With HSE06, we obtain for LaCu₂P₂ in P3̄m1 a density of states N(E) averaged over approximately EF ± 0.2 eV of 0.456 states/eV per atom.

With HSE06, we obtain for the (010) surface of Ni₃Cu₂Ga in Cmmm (thickness t = 10.9 Å) a density of states N(E) averaged over approximately EF ± 0.2 eV of 0.265 states/eV per atom.

With rVV10, we obtain for a (100)-oriented film of SrLa₄Pt₄ (thickness t ≈ 10 Å (ordered-cell indices), Y substitution at the outermost La sites) a density of states N(E) averaged over approximately EF ± 0.2 eV of 0.675 states/eV per atom.

Calculations on CoNiCu₃ in R3m with AM05 yield a density of states N(E) averaged over approximately EF ± 0.2 eV of 0.824 states/eV per atom, a spin polarization near EF of -41.28 % and a largest local spin magnetic moment μ_spin of 1.553 μB.

Calculations on UGeTe in I4/mmm with PBEsol yield a density of states N(E) averaged over approximately EF ± 0.2 eV of 2.249 states/eV per atom, a spin polarization near EF of 78.99 % and a largest local spin magnetic moment μ_spin of 1.643 μB. In experiments on it, the ordered moment is 1.5 μB (UGeTe type, for U).

With optPBE-vdW, we obtain for the (101) surface of HfTi₂Ge₂ in P4/mbm (thickness t = 12.2 Å) a density of states N(E) averaged over approximately EF ± 0.2 eV of 0.903 states/eV per atom.

With GAM, we obtain for ScV₄Ru₅ in P4/mmm a density of states N(E) averaged over approximately EF ± 0.2 eV of 1.216 states/eV per atom.

Calculations on the (112̄0) surface of SrIrNiZn in R3m (thickness t = 6.3 Å) with r2SCAN yield a density of states N(E) averaged over approximately EF ± 0.2 eV of 0.821 states/eV per atom.

Calculations on the (100) surface of CaRh₂GeP in I4mm (thickness t = 10.1 Å) with PBEsol yield a density of states N(E) averaged over approximately EF ± 0.2 eV of 0.527 states/eV per atom.

Calculations on the (100) surface of BaSr2Zn4 in Immm (11.0 Å film) with r2SCAN+SOC yield a density of states N(E) averaged over approximately EF ± 0.2 eV of 0.903 states/eV per atom.

With LDA+SOC, we obtain for the (010) surface of PtSeTe in P2₁/m (thickness t = 3.9 Å) a density of states N(E) averaged over approximately EF ± 0.2 eV of 0.688 states/eV per atom.

With rev-vdW-DF2, we obtain for a two-dimensional (2D) nanosheet of GeSeTe in P3m1 (2-layer-thick film) a density of states N(E) averaged over approximately EF ± 0.2 eV of 0.749 states/eV per atom.

Calculations on the (100) surface of MgLa₂Y in I4̄m2 (thickness t = 12.3 Å) with r2SCAN yield a density of states N(E) averaged over approximately EF ± 0.2 eV of 1.339 states/eV per atom.

With LDA, we obtain for the (110) surface of ScRhCuAl in F4̄3m (thickness t = 10.9 Å) a density of states N(E) averaged over approximately EF ± 0.2 eV of 0.622 states/eV per atom.

Calculations on the (110) surface of CaSc₂In₃ in P4/mmm (thickness t = 10.1 Å) with HSE06 (remark: doubtful) yield a density of states N(E) averaged over approximately EF ± 0.2 eV of 0.445 states/eV per atom.

With PBEsol, we obtain for the (010) surface of Hf₅TaC₆ in C2/m (thickness t = 4.9 Å) a density of states N(E) averaged over approximately EF ± 0.2 eV of 0.450 states/eV per atom.